First-principles data

| compound | space group | case | method | remark | result |
|---|---|---|---|---|---|
| RuSi (ruthenium monosilicide) | Pm-3m | Si interstitial (Si_i), Si-Si dumbbell on Si's site, oriented about ⟨02-1⟩ | RPBE + dilute-defect thermodynamics | not checked against measurements | E_f^eff (300 °C, stoichiometric) 5.93 eV; effective defect formation energy E_f,eff from the local Arrhenius slope of concentration at 300 °C, off-stoichiometric with 0.2 at.% excess Ru 6.59 eV; effective defect formation energy E_f,eff from the local Arrhenius slope of concentration at 300 °C, off-stoichiometric with 0.2 at.% excess Si 5.26 eV |
| Al3Li | Pm-3m | Li on the Al site (Li_Al) | PBEsol + dilute-defect thermodynamics | not checked against measurements | E_f^eff (300 °C, stoichiometric) 0.25 eV; effective defect formation energy E_f,eff from the local Arrhenius slope of concentration at 300 °C, off-stoichiometric with 0.2 at.% excess Al 0.31 eV; effective defect formation energy E_f,eff from the local Arrhenius slope of concentration at 300 °C, off-stoichiometric with 0.2 at.% excess Li 0.19 eV |
| Mo3Al | Pm-3n | Al on the Mo site (Al_Mo) | r2SCAN + dilute-defect thermodynamics | not checked against measurements | E_f^eff (300 °C, stoichiometric) 1.36 eV; effective defect formation energy E_f,eff from the local Arrhenius slope of concentration at 300 °C, off-stoichiometric with 0.2 at.% excess Al 0.00 eV; effective defect formation energy E_f,eff from the local Arrhenius slope of concentration at 300 °C, off-stoichiometric with 0.2 at.% excess Mo 2.73 eV |
| Os2Al3 | I4/mmm | Al vacancy, site of multiplicity 2 and symmetry 4/mmm | r2SCAN + dilute-defect thermodynamics | this method missed its lab check on diffusion in compounds; uses lower magnetic states in which it wasn't relaxed | E_f^eff (300 °C, stoichiometric) 3.92 eV; effective defect formation energy E_f,eff from the local Arrhenius slope of concentration at 300 °C, off-stoichiometric with 0.2 at.% excess Al 4.46 eV; effective defect formation energy E_f,eff from the local Arrhenius slope of concentration at 300 °C, off-stoichiometric with 0.2 at.% excess Os 3.39 eV |